Q: What does PBEsol give for zinc-doped Hf$_{0.5}$Zr$_{0.5}$O$_2$, monoclinic P21/c polymorph, 3.12% cation-site substitution, 1.56% of O sites vacant as compensation (clamped to the polar phase's (111) plane at +2% biaxial strain, in its own lowest orientation, one quasi-random Zr16Hf15ZnO63 cell) (remark: not checked against measurements)?
A: The mean strain-clamped static permittivity, electronic plus ionic is 20.7, the out-of-plane static permittivity at fixed strain, long axis about 55° and twofold axis about 55° from the film normal, with the normal inside the obtuse monoclinic angle is 21.7, the orientationally averaged ε$_∞$ is 5.26, the lowest eigenvalue of the clamped static dielectric tensor is 17.5, the intermediate principal value of the clamped static dielectric tensor is 21.9 and the largest principal static ε$_r$ at constant strain is 22.7.

Task: estimate the r2SCAN+rVV10 result for tetragonal (P42/nmc) HfO2 with Mg on 3.12% of the cation sites, compensating vacancies on 1.56% of the O sites and uncompensated vacancies on 3.12% of the O sites (stress-free, one quasi-random Hf31MgO61 cell) (remark: this method missed its lab check; the tetragonal cell is distorted, and is tetragonal only on average; the cell is held, and may deform if free; linear only in small fields; functionals disagree widely; the atoms moved further after the cell was relaxed, which leaves some stress).
Answer: mean strain-clamped static permittivity, electronic plus ionic 35.3, lowest eigenvalue of the clamped static dielectric tensor 18.9, intermediate principal value of the clamped static dielectric tensor 33.2 and largest principal static ε$_r$ at constant strain 53.9